## SrCuGe(110) (#109), 6.1 Å thick layer
vdW-DF3-opt1 results
remark: doubtful: it includes the strain energy of another functional's geometry
surface energy: 1.0 J/m2

## YLuO3(10-11) (#148), 9.3 Å thick layer
PBEsol results
surface energy: 1.8 J/m2

## Sr2Ir2Si(010) (#15), 9.2 Å thick layer
PBEsol results
surface energy: 1.2 J/m2

## SrMgSi (Pnma), (100) surface, 3.9 Å film
LDA results
remark: doubtful: it includes the strain energy of another functional's geometry
surface energy: 1.0 J/m2